Computed values

crystal	system	theory	remark	¹¹⁵In isotropic hyperfine constant [MHz]	b(¹¹⁵In) (A∥ = a + 2b) [MHz]
cubic diindium trioxide	Mg-Ga pair (Mg_In–Ga_In), charge 0, spin 1/2, on the In site with 6 O at a mean 2.18 Å and the In site with 6 O at a mean 2.19 Å, about C1 symmetry, nucleus: In with 6 O at 2.11 to 2.33 Å, 2.33 Å from the atom with the most spin	PBEsol on HSE06 geometries	a lower, rearranged state exists; the isotropic part lacks core polarization	-56.4	-2.14